Calculated properties

formula & symmetry & system & method & remark & result \\
\hline
Mo4Co2CuNi & Pmm2, #25 & - & HSE06 & doubtful: it includes the strain energy of another functional's geometry & energy of formation 0.37 eV/atom \\
TaCoSi & Pnma, #62 & - & LDA & - & density of states within about 0.4 eV of the Fermi level 0.470 states/eV per atom \\
MoNbCSi & R3m, #160 & at 3 GPa & r2SCAN & - & volume 13.4 Å³/atom \\
Ge3ZrO8 & P-42m & - & PBEsol & - & lowest optical phonon at the zone centre (negative if imaginary) -207.9 cm⁻¹; mean electronic relative permittivity 5.260; long-wavelength refractive index (mean over directions) 2.293 \\
LiRuNiGa & F-43m & - & HSE06 & - & calculated band gap 0.00 eV \\
NiAs-type beryllium telluride & P6_3/mmc, #194 & - & MACE-MPA-0 (machine-learned potential) & - & energy of formation 0.08 eV/atom \\
HfZrSnS6 & R-3 & - & r2SCAN+rVV10 & - & density 4.676 g/cm³; mean distance to the nearest neighbour 2.562 Å; lattice constant a 6.340 Å; lattice constant c 35.55 Å; mean distance from the Zr site to its 6 nearest neighbours 2.571 Å \\
TaTi2C & Cmmm, #65 & - & PBEsol+DMFT & - & largest lasting moment of a d shell in the paramagnet 0.105 μB; largest instantaneous moment of a d shell 1.583 μB; mass enhancement of the quasiparticles 1.103 \\